Simulation summary

ErRh3Si2 (space group Cccm) was studied in r²SCAN, where its density equals 9.47 g/cm³ and its states at Fermi level equals 0.207 per eV per atom.

Within r2SCAN+rVV10, BaLa3Sb2 (space group P4/nmm) is found to have a density of 6.30 g/cm³, a cohesive energy of 4.49 eV/atom and a states at Fermi level of 0.83 per eV per atom.

Within r2SCAN+U+rVV10, NaNi2GaO6 (space group Pmm2) is found to have a density of 4.45 g/cm³ and an energy above competing phases of 81 meV/atom.

LiInSiTeSe3 (space group P1) was studied in r2SCAN+rVV10, where its density equals 4.56 g/cm³, its energy above competing phases equals 23 meV/atom and its cohesive energy equals 3.52 eV/atom.